Computed values

Within PBEsol on HSE06 geometries, interstitial Mo (Mo_i) in 4H-CSi (4H polytype, charge +3, spin 3/2, about C3v symmetry, nucleus: Si with 4 C at 1.76 to 2.06 Å and 1 Mo at 2.27 Å, 2.27 Å from the atom with the most spin, mean of 3 alike) (remark: the ground state is unsure; the isotropic part lacks core polarization) is found to have an A_iso(²⁹Si) of 4.90 MHz and an axial component b of the ²⁹Si hyperfine tensor (A∥ = a + 2b) of 0.80 MHz.

Within DFT-HSE06, the Sb–Au complex (SbSi–AuSi) in c-Si (charge -1, spin 1/2, about Cs symmetry, nucleus: Si with 4 Si at 2.36 to 2.37 Å, 5.89 Å from the atom with the most spin, mean of 2 alike) (remark: the isotropic part lacks core polarization) is found to have an A_iso(²⁹Si) of -32.6 MHz and an axial component b of the ²⁹Si hyperfine tensor (A∥ = a + 2b) of -4.27 MHz.